First-principles data

Task: estimate the PBEsol result for a (010) slab of Ca₃Ir₂Ge₄ (space group C2/m, #12) (6.4 Å thick layer).
Answer: workfunction 3.90 eV

Q: What does r2SCAN give for Li₂ReO₃ (space group R3̄c, #167)?
A: The electronic DOS in a window of about ±0.4 eV centered on the Fermi energy is 0.116 states/eV per atom, the spin polarization near the Fermi level is 14.08 % and the largest single-site spin moment (m_max) is 1.790 μB.

Q: What does PBEsol give for Al-site Zn (Zn_Al) in Ir₇Al (space group Fm3̄m, #225) (substitution level 1/4) (remark: doubtful)?
A: The electronic DOS in a window of about ±0.4 eV centered on the Fermi energy is 0.801 states/eV per atom.

Q: What does HSE06 give for a (112̄0) slab of NiAg₂Cu₄ (space group R3m, #160) (5.3 Å thick layer)?
A: The electronic DOS in a window of about ±0.2 eV centered on the Fermi energy is 0.274 states/eV per atom, the spin polarization near the Fermi level is -1.67 % and the largest single-site spin moment (m_max) is 1.026 μB.

Q: What does WC give for a thin (101̄1)-oriented layer of AuAg₄ (slab thickness ca. 10 Å, Miller indices {733} in the underlying cubic lattice, Li substitution at the outermost Ag positions)?
A: The workfunction is 3.69 eV.

Q: What does PBEsol give for PdAu₈Zn₆ (space group R3̄, #148) (remark: without LO-TO splitting)?
A: The ω_max(Γ) is 199 1/cm.

Task: estimate the HSE06 result for Mg₁₁AuZn₂Ga₂ (space group P1, #1) (middle dopant pair).
Answer: electronic DOS in a window of about ±0.4 eV centered on the Fermi energy 0.322 states/eV per atom

Q: What does r2SCAN give for Mg2Cd2SeTe3 (space group Pm)?
A: The θD from elastic constants is 181.4 K.

Q: What does LDA give for a (100) slab of Y₂IrNiAl (space group Imm2, #44) (8.3 Å thick layer)?
A: The electronic DOS in a window of about ±0.2 eV centered on the Fermi energy is 0.856 states/eV per atom.

Q: What does r2SCAN give for Hf₂TaMoSi₂ (space group Pmc2₁, #26)?
A: The unit cell dimension a is 3.532 Å, the b lattice parameter is 8.305 Å and the length of lattice vector c is 6.934 Å.

Task: estimate the r²SCAN-L result for a (100) slab of Sc₃GeN (space group P4/mbm, #127) (12.2 Å thick layer).
Answer: electronic DOS in a window of about ±0.2 eV centered on the Fermi energy 0.949 states/eV per atom

Q: What does PBEsol give for Pt-site Ni (Ni_Pt) (site 1 of 4) in Mg₂ZrPt₉ (space group P4/mmm, #123) (substitution level 1/18)?
A: The electronic DOS in a window of about ±0.4 eV centered on the Fermi energy is 0.703 states/eV per atom.

Task: estimate the HSE06 result for a neutral Au vacancy (site 2 of 7) in SrPtAu11 (space group P-1) (26-atom cell).
Answer: electronic DOS in a window of about ±0.4 eV centered on the Fermi energy 0.272 states/eV per atom

Task: estimate the r²SCAN+rVV10 result for Zn-site Si (Si_Zn) (6-fold site) in ordered inverse spinel Zn₂TiO₄ (substitution level 1/8).
Answer: net spin magnetization integrated over the cell 2 μB and largest single-site spin moment (m_max) 0.665 μB

Task: estimate the PBEsol result for BaMg₂CuIn (space group Fmm2, #42).
Answer: V/N 26.0 Å3/atom

Task: estimate the MS1 result for a sheet of WMoS2Se2 (space group P2/m) (1 layer) (remark: doubtful).
Answer: CBM depth below vacuum 4.24 eV